Computed values

Task: estimate the HISS result for an O vacancy close to the o-Hf$_{0.5}$Zr$_{0.5}$O$_2$(100)/a-Al$_2$O$_3$ heterointerface (3.4 Å from interface 1 in a-Al$_2$O$_3$, coordinated by 3 Al) (remark: one site in one model; a metastable level in HSE06; the defect moves or rebonds away from this site; a lower structure may be missing; the same calculation in HSE06 missed its lab check).
Answer: E(+2/+1) − E$_v$, orthorhombic Hf$_{0.5}$Zr$_{0.5}$O$_2$ 6.20 eV

Task: estimate the HSE06 hybrid DFT result for Si on Hf's site near the interface of orthorhombic Hf0.5Zr0.5O2(100) on amorphous SiO2 (6.3 Å into the orthorhombic Hf0.5Zr0.5O2 from interface 1, at a site bonded to 7 O) (remark: one site in one model; a metastable level; this method missed its lab check).
Answer: E(+1/0) − E$_v$, orthorhombic Hf$_{0.5}$Zr$_{0.5}$O$_2$ 1.01 eV, adiabatic (+1/0) trap level below the orthorhombic Hf$_{0.5}$Zr$_{0.5}$O$_2$ conduction band 4.56 eV, defect level (+1/0) above E$_V$ of a-SiO$_2$ 1.67 eV, (+1/0) charge transition level below the CBM of amorphous SiO$_2$ 5.81 eV, E(0/-1) − E$_v$, orthorhombic Hf$_{0.5}$Zr$_{0.5}$O$_2$ 5.12 eV and adiabatic (0/-1) trap level below the orthorhombic Hf$_{0.5}$Zr$_{0.5}$O$_2$ conduction band 0.45 eV